DFT results

the reaction CH2N* → CH2* + N* on Al-terminated Al3Ti(110)
functional: RPBE//rev-vdW-DF2
energy barrier for the surface reaction from the adsorbed initial state: 1.19 eV

the reaction MoO2(NH)Br* → MoO2(NH)* + Br* on Mo/N-terminated β-Mo2N(001)
functional: RPBE//rev-vdW-DF2
remark: the program warned about an electronic state
energy barrier for the surface reaction from the adsorbed initial state: 0.08 eV

CCHCHCO(a) → CCHCHC(a) + O(a) on the Rh(111) facet
functional: r2SCAN+rVV10//rev-vdW-DF2
remark: the same calculation in rev-vdW-DF2 missed its lab check; the slab's lower magnetic state isn't used
energy barrier for the surface reaction from the adsorbed initial state: 1.87 eV

the reaction SiCl2F2* → SiCl2F* + F* on Si-terminated Mo5Si3(110)
functional: optB88-vdW//rev-vdW-DF2
remark: the same calculation in rev-vdW-DF2 missed its lab check
energy barrier for the surface reaction from the adsorbed initial state: 0.99 eV
Ea,app (from the gas-phase reactant): 0.55 eV